r2SCAN run on Ca3Al2As4 (C2/c) finished: calculated largest gap near E_F = 1.442 eV, calculated energy gap between occupied and unoccupied states = 1.442 eV
HSE06 run on α-Zn3P2, silver-for-zinc substitution (AgZn) (site 3 of 3), 1 of 24 replaced finished: calculated largest gap near E_F = 0.915 eV, calculated energy gap between occupied and unoccupied states = 0.000 eV [experiment: undoped Zn3P2 (tetragonal, P42/nmc): band gap 1.5 eV (direct)]